Calculated properties

| Compound | Space group | Case | Functional | Remark | Result | experiment |
|---|---|---|---|---|---|---|
| gaseous HSCH2CH2S | - | - | ωB97M-V//ωB97X-D3(BJ) | not checked against measurements | ionization energy (adiabatic, cation rearranged) 6.65 eV | - |
| pristine Mo(110) | - | ordered monolayer of the phosphonic acid C11H25O3P (R-PO(OH)2 → RPO3H* + ½ H2, R = undecyl), coverage 4.77 molecules nm⁻², 1 per surface cell | r2SCAN+rVV10 on rev-vdW-DF2 geometries | not checked against measurements | per-molecule reaction energy ΔE_r (from the uncoated surface and gaseous reactant, ΔE_r < 0 favorable) -3.94 eV; substrate work function before coating 4.76 eV | - |
| gas-phase reaction Rh(acac)(C2H4)2 → Rh(C2H4)2 + acac | - | acac: acetylacetonato | a collision-limit estimate on CCSD(T)//PBE0-D3(BJ) | not checked against measurements | upper-bound log10 k(p→∞) at 200 °C, with k in s⁻¹ -20.6; upper-bound log10 k(p→∞) at 300 °C, with k in s⁻¹ -13.3; upper-bound log10 k(p→∞) at 400 °C, with k in s⁻¹ -8.1 | - |
| Lu3Cu4Si4 | No. 71 | r²SCAN geometry, a < b < c setting | r2SCAN with spin–orbit coupling | - | resistivity–mean free path product for transport along a, constant-λ approximation 19.9 ×10⁻¹⁶ Ω m²; (ρ₀λ)_b, constant mean free path 28.5 ×10⁻¹⁶ Ω m²; (ρ₀λ)_c, constant mean free path 46.2 ×10⁻¹⁶ Ω m²; ρ·λ (constant-MFP model, with ρ taken as 3/Tr σ) 28.0 ×10⁻¹⁶ Ω m² | - |
| NiAl | No. 221 | interstitial F atom, in equilibrium with F2 at 1 bar, compound phases excluded | RPBE on rescaled r2SCAN geometries | not checked against measurements | log₁₀ solubility of F (F/host atomic ratio) at 100 °C -9.2; log₁₀ solubility of F (F/host atomic ratio) at 400 °C -6.7; log₁₀ solubility of F (F/host atomic ratio) at 800 °C -5.4 | - |
| Cu(100) with its terrace covered by 1.0 F per nm² | - | etch step *CuF + *F → CuF2(g) (the Cu is an adatom, and takes F from the terrace), 1.01 nm^2 surface supercell | r2SCAN+rVV10 | - | Bader charge of the reacting F atom in the activated complex -0.73 e | - |
| amorphous mixed oxide of indium, gallium and zinc in the atomic proportions 1:3:2 | - | O atom (bonded to 3 Ga and 1 Zn; 3.77 Å from the defect) at an O vacancy holding two H (charge +2; as one H on metal and a hydroxyl; the missing O was bonded to 1 In, 1 Ga and 2 Zn; nearest metals Ga at 1.7 Å, Zn at 2.1 Å, Zn at 2.3 Å, In at 2.8 Å and Ga at 3.5 Å) | HSE06 on r2SCAN geometries | such values missed their lab check; a learned potential made the glass | ¹⁷O C_Q 3.61 MHz | - |
| amorphous mixed oxide of indium, gallium and zinc in the atomic proportions 2:1:1 | - | O atom (bonded to 3 In and 1 Ga at 1.92 to 2.47 Å), sample 7, generated by quenching, no defect introduced | r²SCAN | such values missed their lab check; a learned potential made the glass | ¹⁷O C_Q -2.52 MHz; EFG asymmetry parameter η 0.83 | - |
| amorphous mixed oxide of indium, gallium and zinc in the atomic proportions 5:1:6 | - | Zn atom (bonded to 4 O; 3.31 Å from the defect) at interstitial H (charge +1; as a hydroxyl; nearest metals Zn at 2.5 Å, Zn at 2.6 Å, In at 2.7 Å, In at 3.0 Å and Zn at 3.3 Å) | LAK on r2SCAN geometries | such values missed their lab check; a learned potential made the glass | C_Q(⁶⁷Zn) -20.7 MHz | - |
| Si-doped GaAs (F-43m, 6.9×10²⁰ cm⁻³, 3.12% of Ga sites substituted) | - | neutral dopants in a periodic supercell, undoped r2SCAN lattice parameters, without SOC | TASK on r2SCAN geometries | not checked against measurements; the sampled k-points may miss some valleys | E_F − E_C (undoped host with the same number of electrons in jellium) 0.654 eV | - |
| Ni2Si | No. 62 | (011) face, outer planes as cut: Si2/Si2/Ni2/Ni2 at depths of 0.0/0.9/1.1/1.9 Å, axes: 5.0 × 3.7 × 7.0 Å | rev-vdW-DF2 | not checked against measurements | work function 4.96 eV | Ni2Si (Pnma): work function 4.94 eV |
| the aqueous cleavage of the Ge-Si bond of GeH2(SiH3)-SiH3 (a cluster model of SiGe) by water (helped by F⁻) | - | 3 further explicit waters, etchant at 1 mol/L, direct path with no adduct | ωB97M-V/SMD//B3LYP-D4 | this method missed its lab check; rough, as its top isn't a saddle; ωB97M-V's barriers for Ge and SiGe are far above those from measured etch rates | Gibbs free energy barrier at 25 °C (largest rise from the reactants or any preceding minimum) 174.1 kJ/mol; log10 of the pseudo-first-order Eyring rate constant per bond in s⁻¹ at 25 °C and 1 mol/L etchant -17.7; log10 of the dilute-limit bimolecular TST rate constant per bond in M⁻¹ s⁻¹ at 25 °C -17.7 | - |